ωB97M-V//r2SCAN+rVV10 gives the reaction O-H* + Hf(NMe2)4 → O-Hf(NMe2)3* + HNMe2 (Hf(NMe2)4 = tetrakis(dimethylamido)hafnium) at a full inhibitor layer of (dimethylamino)dimethyl(3,3,3-trifluoropropyl)silane (bound by SiMe2(C2H4CF3)(NMe2) + H* → SiC5H10F3* + C2H7N; 1.7 per nm²), less one molecule per cell, on amorphous HfO2 surface bearing 6.7 OH groups per nm² (1.19 nm² of surface per supercell) (remark: not checked against measurements; one patch of a glass that a learned potential made) a reaction energy to the adsorbed products, relative to the separated reactants of -1.40 eV and a ΔE_rxn (separated reactants → separated products) of -2.00 eV.